Within r²SCAN+rVV10//rev-vdW-DF2, the reaction Ru(tmm)(CO)3* → Ru(CO)3* + tmm* on Ru(0001) precovered with 10.1 O per nm² (1.59 nm² cell, tmm: trimethylenemethane) (remark: the same calculation in rev-vdW-DF2 missed its lab check on clean surfaces' barriers; the barrier may be far too high, as the path may not begin at the reactant's lowest pose; DFT didn't follow the whole path) is found to have an activation barrier from the adsorbed reactant of 1.97 eV and an energy of the transition state relative to the gas-phase reactant of -0.06 eV. Within RPBE//rev-vdW-DF2, the dissociation of adsorbed CCO into adsorbed C2 and O on O-precovered Mo(110) (10.7 O atoms per nm²) (surface cell area 1.12 nm²) (remark: the layer has a lower arrangement that the search missed; the barrier may be too high, as the path starts above the reactants' lowest state; the layer rearranges into a higher form than its reference, and a lower one may exist) is found to have an activation barrier from the adsorbed reactant of 2.90 eV and an energy of the transition state less that on the clean surface, both relative to the gas of 2.25 eV.